Simulation summary

At the ωB97M-V/SMD//B3LYP-D4 with no outer waters level, Cd(OH)4²⁻ (aq) (tetrahedral, singlet) (remark: a structure keeps a stray imaginary mode) shows an IAO partial charge of Cd of 1.51 e, an average OH ligand charge (IAO) of -0.88 e and a net atomic charge of the most positive H from IAO population analysis of 0.359 e.